iridium monosilicide (IrSi) (Pm-3m), on the lattice of CoSi; HSE06; calculated energy gap: 0.00 eV
ordered InP<sub>0.2</sub>As<sub>0.8</sub> (I4/mmm); LDA; ΔH<sub>f</sub>: -0.07 eV/atom
indium sulphide (In<sub>2</sub>S<sub>3</sub>) (Cm); r2SCAN; CBM effective mass: 0.28 m0
PdCrSe<sub>4</sub> (P2/m); rev-vdW-DF2; electronic density of states near the Fermi level (within about 0.2 eV): 0.462 states/eV per atom; DOS spin polarization near E<sub>F</sub>: 40.76 %; highest spin moment of any atom: 2.603 Bohr magnetons
Sb6MoO12 (R-3); HSE06; volume: 17.2 Å³/atom
ordered LaCuAl<sub>0.5</sub>In<sub>0.5</sub>Ga<sub>2</sub> (Pmm2), +1.5% biaxial strain in the (100) plane; HSE06; electronic density of states near the Fermi level (within about 0.2 eV): 0.229 states/eV per atom; E<sub>strain</sub>: 4.834 meV/atom; mean biaxial stress (tension positive): 2.477 GPa
ordered Ba<sub>0.5</sub>Sr<sub>0.5</sub>Se<sub>0.5</sub>Te<sub>0.5</sub> (R3m); GLLB-SC; calculated energy gap: 3.47 eV
Zr<sub>2</sub>Ti<sub>4</sub>FeAs<sub>2</sub> (Amm2); PBEsol; ΔH<sub>f</sub>: -0.63 eV/atom